First-principles data

Si (Fd-3m) with In on 1.85% of the Si sites (9.2×10²⁰ cm⁻³), periodic array of neutral dopants, at the undoped r2SCAN lattice, no spin-orbit coupling by TASK on r2SCAN geometries (remark: the same calculation in HSE06 missed its lab check) -> optical mass m_opt of the pristine host in the rigid-band approximation (RBA) at equivalent hole doping 0.338 mₑ, unscreened ħω_p (undoped host, rigid bands, same hole concentration) 1.93 eV
gas-phase dissociative ionization e⁻ + RhCp(CO)(PMe3) → RhCp(PMe3)⁺ + CO + 2 e⁻ by PBE0-D3(BJ)//ωB97X-D3(BJ) (remark: not checked against measurements) -> thermodynamic threshold (T = 0 K) 8.26 eV
copper (Cu) [No. 225], Si-Cl complex formed by replacing two Cu atoms with one Si and one Cl, 108-site supercell by RPBE on rescaled r2SCAN geometries (remark: not checked against measurements; only an order of magnitude, with no vibrational entropy) -> equilibrium log₁₀[c_pair/(c_1 c_2)] in dilute solution at 100 °C (c_1 and c_2 for unpaired atoms, all concentrations per host atom) 1.8, equilibrium log₁₀[c_pair/(c_1 c_2)] in dilute solution at 400 °C (c_1 and c_2 for unpaired atoms, all concentrations per host atom) 1.3
zinc- and tantalum-codoped wurtzite GaN, with 33.3% and 16.7% of cation sites occupied, respectively, stress-free, one quasi-random Ga24Zn16Ta8N48 cell by hybrid DFT (HSE06) (remark: the same calculation in r2SCAN+rVV10 missed its lab check) -> ion-clamped dielectric constant perpendicular to c 5.67, ε_∞ parallel to c 5.93
4-layer MoSe2 nanosheet with mixed stacking (AbA BcB CbC BaB), sites lettered from the bottom, anions in capitals by optB86b-vdW (remark: not checked against measurements) -> absolute VBM position (referenced to the vacuum above) -5.258 eV, conduction band edge with respect to the vacuum level above the slab -4.298 eV
amorphous In-Ga-Zn oxide (In:Ga:Zn = 3:1:1), In atom (with a share of the trapped electrons; neighbours O at 2.14, 2.21 and 2.26 Å; nearest metal Ga at 3.13 Å; 1.3 Å from the defect) at an O vacancy (charge 0; the missing O was bonded to 2 In and 1 Zn; nearest metals In at 1.3 Å, In at 2.2 Å, Zn at 2.8 Å, Ga at 3.2 Å and In at 3.5 Å) by DFT (r2SCAN) (remark: such values missed their lab check, which had only other elements; a learned potential made the glass; includes a lasting rearrangement of the glass; the sign means little, as η is near 1) -> ¹¹⁵In NQCC (C_Q) -296 MHz, asymmetry parameter η of the electric field gradient tensor 0.90
gallium nitride (GaN) [No. 186], scandium at a substitutional gallium site at the extrinsic stacking fault on the (0001) plane, charge 0 by HSE06 on r2SCAN geometries (remark: not checked against measurements) -> segregation energy at the site closest to the fault plane (negative = bound) 0.102 eV, segregation energy at the lowest-energy site near the fault (negative = bound) 0.016 eV
tetragonal PbTiO3 [P4mm], Cu on Ti's site by DD-RSH-CAM (remark: this charge state isn't settled) -> shortest Cu–O separation, defect charge +1 2.01 Å, magnitude of the Cu displacement from its lattice site for defect charge +1 0.22 Å, shortest Cu–O separation, defect charge -1 2.03 Å, magnitude of the Cu displacement from its lattice site for defect charge -1 0.11 Å, shortest Cu–O separation, defect charge -2 2.04 Å, magnitude of the Cu displacement from its lattice site for defect charge -2 0.01 Å
amorphous In-Ga-Zn oxide (In:Ga:Zn = 4:1:1), O atom (bonded to 2 In, 1 Ga and 1 Zn; 3.74 Å from the defect) at interstitial H (charge -1; as H on metal; nearest metals In at 1.8 Å, In at 2.5 Å, In at 2.9 Å, Zn at 3.3 Å and Zn at 3.5 Å) by LAK on r2SCAN geometries (remark: such values missed their lab check; a learned potential made the glass; usually not the lowest form at this charge; includes a lasting rearrangement of the glass) -> ¹⁷O quadrupolar coupling constant C_Q -2.02 MHz
intermediate in the aqueous cleavage of the Si-O bond of Si(CH3)-O at a corner of the cage Si4O6, whose other corners bear H (a cluster model of a low-k organosilicate) by HF, 3 further explicit waters, etchant at 1 mol/L, associative path; at this point: adduct by B3LYP-D4/C-PCM -> d(Si–O) for the bond to the leaving group 1.720 Å, new Si–F bond length 1.802 Å, angle θ between the newly formed bond and the bond to the leaving group (LG) 88 degrees
Ga2O3 (amorphous), O atom (neighbours Ga at 1.88 Å (which has 3 O), Ga at 1.93 Å (5 O), Ga at 1.98 Å (5 O), Ga at 2.27 Å (5 O); 2.89 Å from the defect) at interstitial H (charge -1; as H on metal; nearest metals Ga at 1.5 Å, Ga at 2.9 Å, Ga at 2.9 Å, Ga at 3.0 Å and Ga at 3.0 Å) by LAK on r2SCAN geometries (remark: such values missed their lab check; a learned potential made the glass; usually not the lowest form at this charge; includes a lasting rearrangement of the glass) -> ¹⁷O quadrupolar coupling constant C_Q 3.10 MHz, asymmetry parameter η of the electric field gradient tensor 0.42
uncovered (0001) face of ruthenium, Ru atom (in C10H9Ru; bonded to 10 C) of the adsorbed product of the step RuCp2 → C10H9Ru* + H* (RuCp2 dissociates at a C-H bond of a ring), coverage 0.99 per nm² by r2SCAN ΔSCF on r2SCAN+rVV10 geometries (remark: its lab check passed, but had no case like this; the product may have lower forms; less sure for a transition metal in a compound) -> Fermi-referenced Ru 3d5/2 XPS binding energy calibrated to a single measured peak 280.23 eV, Ru 3d5/2 core-level shift with respect to the substrate line 0.23 eV, ΔBE_initial(Ru 3d5/2) vs. substrate peak -0.88 eV, screening component of the substrate-referenced ruthenium 3d5/2 binding-energy shift 1.11 eV
H–Ge(100)(2×1) with one Ge–H bond per dimer atom, band of the Ge-Cl stretch of Cl bonded to Ge (one mode per cell) at the reacting site after the step Ge-H* + HfCl4 → Ge-Cl* + HfHCl3, 1.3 nm² cell by DFT (PBEsol) (remark: the product may have lower forms) -> harmonic vibrational frequency 371 cm⁻¹
H substituting for one Al atom at a depth of 4.7 Å in Al-terminated θ-CuAl2(001), H sits at the side of the vacancy, whose formation is included by RPBE on rescaled rev-vdW-DF2 geometries (remark: the same calculation in rev-vdW-DF2 missed its lab check on pure metals) -> substitution energy (H taken from gaseous ½ H2, Al returned to solid Al) 1.41 eV
zinc telluride (ZnTe), Li incorporated on the Zn sublattice by r2SCAN+rVV10 -> Q_Bader(Li), q = -1 0.86 e
MnP-type nickel monosilicide by PBEsol + Boltzmann transport (remark: the same calculation in r2SCAN missed its lab check) -> phonon-limited electrical resistivity along a at 673 K 21.0 micro-ohm cm, ρ_ph along the b axis at 673 K 22.0 micro-ohm cm, c-axis phonon-limited resistivity at 673 K 21.9 micro-ohm cm, direction-averaged phonon-limited resistivity at 673 K 21.6 micro-ohm cm
free-standing (010) slab of monoclinic (P21/c) ZrO2 with 6 cation layers, with 1 NH3 taken up on each face per 27 Å² cell by r2SCAN on r2SCAN+rVV10 geometries (remark: not checked against measurements) -> surface energy σ (mean of both faces, relative to the crystal and free NH3 at 0 K) 1.01 J/m2, E_form from bulk monoclinic P21/c and free molecular NH3 at 0 K 280.4 meV per cation, E_ads per NH3 on the clean slab (negative if exothermic) -0.639 eV
intermetallic Ni3Sn [No. 59], r2SCAN structure, axes a < c < b by DFT (r2SCAN) -> mean Fermi velocity v_F 4.29 ×10⁵ m/s
one Ru atom on free-standing monolayer h-BN with a 21.8° tilt boundary of pentagons and heptagons, with N-N bonds by rev-vdW-DF2 on r2SCAN+rVV10 geometries (remark: the same calculation in r2SCAN+rVV10 missed its lab check; the highest hop lies on one face, not in the crossing) -> saddle-point energy for passing through, measured from the free-atom limit -0.22 eV, energy at the top of the pass-through path measured from the adatom state on the pristine monolayer 0.93 eV
trimolybdenum silicide (Mo3Si) [No. 223], O interstitial defect, another low site, O next to 1 Si and 3 Mo, 1.25 Å from the nearest ideal Si site by DFT (r2SCAN) -> d_min(O-Si) 1.66 Å, d_min(O-Mo) 2.07 Å
InGaZnO4 in a low-density amorphous state at 4.75 g/cm³, O atom (bonded to 2 Ga and 1 Zn; 2.82 Å from the defect) (the higher in coupling of 2 such) at an O vacancy (charge 0; the missing O was bonded to 1 In, 1 Ga and 1 Zn; nearest metals Ga at 1.5 Å, In at 1.9 Å, Zn at 2.2 Å, Ga at 3.3 Å and Ga at 3.4 Å) by LAK on r2SCAN geometries (remark: such values missed their lab check; a learned potential made the glass) -> ¹⁷O quadrupolar coupling constant C_Q 4.84 MHz
intermetallic BaIn2 [No. 74], r2SCAN structure, axes a < b < c by r2SCAN with spin–orbit coupling -> mean Fermi velocity v_F 5.75 ×10⁵ m/s
amorphous In-Ga-Zn oxide (In:Ga:Zn = 5:1:6), O atom (neighbours Zn at 1.93 Å (which has 4 O), Zn at 1.94 Å (5 O), Zn at 1.94 Å (4 O), Zn at 2.10 Å (5 O)), defect-free, quenched sample 1, 1 eV broadening, energy scale calibrated to ZnO's measured peak by r2SCAN with half a core hole (remark: such values missed their lab check; a learned potential made the glass) -> O K-edge onset energy (σ = 0.25 Mb) 532.45 eV, intensity-weighted mean energy of the O K-edge absorption (528–548 eV) 538.90 eV, location of the 1st of 3 maxima in the O K-edge absorption cross-section 535.3 eV, energy position of oxygen K-edge XANES peak 2 of 3 537.6 eV, O K-edge absorption peak energy (3rd of 3 peaks) 541.8 eV
reaction Mo(CH3C(CH2)(CH3)N)((CH3)3CN)Cl2* → Mo((CH3)3CN)Cl2* + CH3C(CH2)(CH3)N* on Mo(110) by harmonic transition-state theory on r2SCAN+rVV10//rev-vdW-DF2 (remark: the same calculation in rev-vdW-DF2 missed its lab check on barriers; the barrier may be far too high, as the path may not begin at the reactant's lowest pose; further bonds break past the saddle) -> log10(k_f/s⁻¹) at 200 °C 4.6, log10(k_f/s⁻¹) at 300 °C 6.0, log10(k_f/s⁻¹) at 400 °C 7.1